We ran r2SCAN on the (010) surface of Sc2Se3 [C2/c] (ending in ScSe2 over Sc2Se2) and found that its out-of-plane displacement of outer scandium atoms (positive away from the slab centre) is -0.38 Å and its out-of-plane displacement of outer selenium atoms (positive away from the slab centre) is 0.08 Å.
When Sr3Zn3Al(001) [C2/m] (outermost layer SrZn, subsurface SrZn and Sr) is calculated with r2SCAN, the out-of-plane displacement of outer strontium atoms (positive away from the slab centre) is 0.02 Å and the out-of-plane displacement of outer zinc atoms (positive away from the slab centre) is -0.33 Å.
When Ba5Sr4(100) [I4/mmm] (outermost layer 2 Ba, subsurface Sr) is calculated with r2SCAN, the out-of-plane displacement of outer barium atoms (positive away from the slab centre) is 0.09 Å.
When Ni2Si(10-10) [P-62m] (outermost layer Ni, subsurface Si, Ni and Ni2Si) is calculated with r2SCAN, the out-of-plane displacement of outer nickel atoms (positive away from the slab centre) is -0.09 Å.
We ran r2SCAN on BaSr2TiO5(100) [Immm] (outermost layer BaSr2TiO5, subsurface BaSr2TiO5) and found that its out-of-plane displacement of outer titanium atoms (positive away from the slab centre) is -0.18 Å, its out-of-plane displacement of outer strontium atoms (positive away from the slab centre) is 0.06 Å and its out-of-plane displacement of outer barium atoms (positive away from the slab centre) is -0.35 Å.
We ran r2SCAN on ZnSc2O4(111) [Fd-3m] (outermost layer half a plane of Sc, subsurface Zn) and found that its out-of-plane displacement of outer scandium atoms (positive away from the slab centre) is -0.14 Å.
When Ca3MgNi2(100) [C2/m] (outermost layer Ca, subsurface Ca and Ca) is calculated with r2SCAN+rVV10, the out-of-plane displacement of outer calcium atoms (positive away from the slab centre) is -0.07 Å.
We ran r2SCAN+rVV10 on the (10-12) surface of BaCuSb [P63/mmc] (ending in CuSb over 2 Ba) and found that its out-of-plane displacement of outer antimony atoms (positive away from the slab centre) is -0.08 Å and its out-of-plane displacement of outer copper atoms (positive away from the slab centre) is -0.38 Å.
When Li7Sn2(100) [Cmmm] (outermost layer 2 Li, subsurface Li3Sn) is calculated with r2SCAN, the out-of-plane displacement of outer lithium atoms (positive away from the slab centre) is -0.05 Å.
When monoclinic Li2Mn(SO4)2(100) (outermost layer O (out of SO), subsurface S (out of SO) and O) is calculated with r2SCAN+U, the out-of-plane displacement of outer oxygen atoms (positive away from the slab centre) is -0.01 Å.
We ran r2SCAN+rVV10 on Cs2TaCl6(111) [Fm-3m] (outermost layer Cs, subsurface 3 Cl) and found that its out-of-plane displacement of outer cesium atoms (positive away from the slab centre) is -0.09 Å.
When MoTe2O7(011) [P21/c] (outermost layer half a plane of O, subsurface Te) is calculated with r2SCAN, the out-of-plane displacement of outer oxygen atoms (positive away from the slab centre) is 0.16 Å.
We ran r2SCAN on Sc5Ge4(001) [Pnma] (outermost layer half a plane of Sc, subsurface 2 Ge) and found that its out-of-plane displacement of outer scandium atoms (positive away from the slab centre) is -0.02 Å.
We ran r2SCAN on the (101) surface of MgRh3Al2 [P4/mmm] (ending in RhAl over MgRh) and found that its out-of-plane displacement of outer rhodium atoms (positive away from the slab centre) is -0.12 Å and its out-of-plane displacement of outer aluminum atoms (positive away from the slab centre) is -0.21 Å.
When CrO2F2(100) [P21/c] (outermost layer F, subsurface F and Cr) is calculated with r2SCAN+rVV10, the out-of-plane displacement of outer fluorine atoms (positive away from the slab centre) is 0.34 Å.
When Ge3Se2S(131) [C2/m] (outermost layer Ge3Se2S, subsurface Ge3Se2S) is calculated with r2SCAN, the out-of-plane displacement of outer selenium atoms (positive away from the slab centre) is -0.13 Å and the out-of-plane displacement of outer sulfur atoms (positive away from the slab centre) is -0.24 Å.
We ran r2SCAN+U on mullite-type Bi2Fe2Ga2O9(001) (outermost layer half a plane of Bi2O2, subsurface 2 O) and found that its out-of-plane displacement of outer bismuth atoms (positive away from the slab centre) is -0.22 Å and its out-of-plane displacement of outer oxygen atoms (positive away from the slab centre) is -0.03 Å.
We ran r2SCAN on ordered LaIn0.5Ga0.5(100) [P4/mmm] (outermost layer half a plane of InGa, subsurface 2 La) and found that its out-of-plane displacement of outer indium atoms (positive away from the slab centre) is -0.12 Å and its out-of-plane displacement of outer gallium atoms (positive away from the slab centre) is -0.32 Å.
We ran r2SCAN on LaCo2Ge2(101) [I4/mmm] (outermost layer Ge, subsurface Co) and found that its out-of-plane displacement of outer germanium atoms (positive away from the slab centre) is 0.06 Å.
We ran r2SCAN on NiIrCuGa(110) [F-43m] (outermost layer NiIrCuGa, subsurface NiIrCuGa) and found that its out-of-plane displacement of outer nickel atoms (positive away from the slab centre) is -0.17 Å, its out-of-plane displacement of outer iridium atoms (positive away from the slab centre) is -0.10 Å, its out-of-plane displacement of outer copper atoms (positive away from the slab centre) is 0.13 Å and its out-of-plane displacement of outer gallium atoms (positive away from the slab centre) is 0.09 Å.
We ran r2SCAN on Sm2BiO2(103) [I4/mmm] (outermost layer O, subsurface Sm2Bi) and found that its out-of-plane displacement of outer oxygen atoms (positive away from the slab centre) is 0.01 Å.
When YPtAl(100) [Pnma] (outermost layer Y, subsurface Al) is calculated with r2SCAN, the out-of-plane displacement of outer yttrium atoms (positive away from the slab centre) is -0.21 Å.
When Sc6AsS4(130) [Cmcm] (outermost layer half a plane of ScAs, subsurface Sc) is calculated with r2SCAN, the out-of-plane displacement of outer arsenic atoms (positive away from the slab centre) is 0.01 Å and the out-of-plane displacement of outer scandium atoms (positive away from the slab centre) is -0.28 Å.
When CsCl-type CsI(110) (outermost layer CsI, subsurface CsI) is calculated with r2SCAN+rVV10, the out-of-plane displacement of outer iodine atoms (positive away from the slab centre) is 0.01 Å and the out-of-plane displacement of outer cesium atoms (positive away from the slab centre) is -0.06 Å.
We ran r2SCAN on the (20-1) surface of Zr2Nb2C3 [C2/m] (ending in Zr over C) and found that its out-of-plane displacement of outer zirconium atoms (positive away from the slab centre) is -0.19 Å.
We ran r2SCAN on the (001) surface of La2W2Si2C [C2/m] (ending in LaSi over W) and found that its out-of-plane displacement of outer lanthanum atoms (positive away from the slab centre) is 0.03 Å and its out-of-plane displacement of outer silicon atoms (positive away from the slab centre) is -0.06 Å.
We ran r2SCAN on Zr2Zn(103) [I4/mmm] (outermost layer Zr2Zn, subsurface Zr2Zn) and found that its out-of-plane displacement of outer zirconium atoms (positive away from the slab centre) is -0.11 Å and its out-of-plane displacement of outer zinc atoms (positive away from the slab centre) is 0.04 Å.
We ran r2SCAN on HfRh3B(111) [Pm-3m] (outermost layer half a plane of B, subsurface HfRh3) and found that its out-of-plane displacement of outer boron atoms (positive away from the slab centre) is -0.04 Å.
We ran r2SCAN+rVV10 on the (001) surface of Cu2Te [C2/m] (ending in Te over Cu) and found that its out-of-plane displacement of outer tellurium atoms (positive away from the slab centre) is 0.00 Å.
When Ni3Pd2(10-11) [R-3m] (outermost layer half a plane of Ni, subsurface Pd, Ni and Ni) is calculated with r2SCAN, the out-of-plane displacement of outer nickel atoms (positive away from the slab centre) is -0.55 Å.
When the (010) surface of MgCdTe2 [Cm] (ending in MgCdTe2 over MgCdTe2) is calculated with r2SCAN+rVV10, the out-of-plane displacement of outer tellurium atoms (positive away from the slab centre) is 0.22 Å, the out-of-plane displacement of outer magnesium atoms (positive away from the slab centre) is -0.53 Å and the out-of-plane displacement of outer cadmium atoms (positive away from the slab centre) is -0.59 Å.
When LaPdAl2(100) [Cmcm] (outermost layer LaPdAl2, subsurface LaPdAl2) is calculated with r2SCAN, the out-of-plane displacement of outer lanthanum atoms (positive away from the slab centre) is -0.12 Å, the out-of-plane displacement of outer palladium atoms (positive away from the slab centre) is -0.07 Å and the out-of-plane displacement of outer aluminum atoms (positive away from the slab centre) is 0.03 Å.